Calculated properties

We ran r2SCAN meta-GGA on a Zn atom (neighbours O at 1.87, 1.87 and 1.93 Å; nearest metal In at 3.04 Å; 2.4 Å from the defect) at an O vacancy (charge +2; the missing O was bonded to 2 In and 2 Zn; nearest metals Zn at 2.4 Å, In at 2.5 Å, Zn at 2.7 Å, In at 2.8 Å and Zn at 2.9 Å) in amorphous In-Zn oxide (In:Zn = 1:1) (remark: not checked against measurements; a learned potential made the glass; without the cell's charged background, about 0.2 eV higher per unit of positive charge; with the core hole its sign may differ) and found that its Zn 1s binding energy shift in the initial-state approximation, relative to the Zn mean in the pristine film is 1.05 eV and its Zn 1s binding energy shift in the initial-state approximation, relative to the same atom without the defect is 1.05 eV.
We ran r2SCAN meta-GGA on a Zn atom (bonded to 4 O; 2.56 Å from the defect) at interstitial H (charge -1; as a hydroxyl; nearest metals Zn at 2.3 Å, Zn at 2.4 Å, Zn at 2.6 Å, Ga at 2.6 Å and Zn at 2.6 Å) in amorphous gallium-zinc oxide (1:5 Ga:Zn) (remark: not checked against measurements; a learned potential made the glass; metals trap two of the electrons, and in HSE06 such forms are almost never as stable as charge +1; includes a lasting rearrangement of the glass; without the cell's charged background, about 0.2 eV higher per unit of positive charge; with the core hole its sign may differ) and found that its Zn 1s binding energy shift in the initial-state approximation, relative to the Zn mean in the pristine film is -0.22 eV and its Zn 1s binding energy shift in the initial-state approximation, relative to the same atom without the defect is -0.58 eV.